Computed values

In2VO5 [Cmcm, No. 63]
functional: r²SCAN+D3(BJ)-ATM
enthalpy of formation: -2.07 eV atom⁻¹

Na5InS4 [P21/m]
functional: r²SCAN+D3(BJ)
enthalpy of formation: -1.30 eV atom⁻¹

HfZr4N [P-1, No. 2]
functional: r²SCAN
enthalpy of formation: -0.68 eV atom⁻¹

Hf4Se7Te [P3m1]
functional: rev-vdW-DF2
enthalpy of formation: -1.28 eV atom⁻¹

CsMgAgS2 [Cmme, No. 67]
functional: WC
enthalpy of formation: -1.13 eV atom⁻¹

V3C [Cmcm, No. 63]
functional: LDA
remark: doubtful: it includes the strain energy of another functional's geometry
enthalpy of formation: -0.38 eV atom⁻¹

Sn5Ge5Si6 [Cm, No. 8]
functional: HSE06
enthalpy of formation: 0.15 eV atom⁻¹

Cu2HgSiTe4 [Pmn2_1, No. 31]
functional: r²SCAN
enthalpy of formation: -0.15 eV atom⁻¹

Cr3Fe [R-3m]
functional: r²SCAN
enthalpy of formation: 0.31 eV atom⁻¹

Na4MgSiGeSe6 [P1, No. 1]
functional: PBEsol
enthalpy of formation: -0.91 eV atom⁻¹

MgHf4Zn5 [P4/mmm, No. 123]
functional: PET-MAD-S 1.6 (machine-learned potential)
remark: doubtful: it relaxed to a cell whose proportions differ from the given one's by over 8%
enthalpy of formation: -0.21 eV atom⁻¹

CaIn2SnBi2 [Pmc2_1, No. 26]
functional: r²SCAN
enthalpy of formation: -0.23 eV atom⁻¹